Calculated properties

* thermal ALD of Pt on Pt(111) from Pt(CH3)3Cp, then O2, then CH3OH, doses: 10 Pa for 2 s then 100 Pa for 10 s then 100 Pa for 10 s, with 5 s purges: a mean-field microkinetic model on r2SCAN+rVV10//rev-vdW-DF2 (worse than guessing on published processes) (remark: this model missed its lab check; depends on steps whose barriers are unknown; the precursor already loosens a ligand as it lands; the model has no sink for the precursor's carbon, so any that stays limits growth; no growth of Pt, with solid C favoured; that may be false, as this functional puts deposition too far uphill) net Pt gain per ALD cycle at a substrate temperature of 100 °C 0.0067 atoms/nm², net Pt gain per ALD cycle at a substrate temperature of 200 °C 0.037 atoms/nm²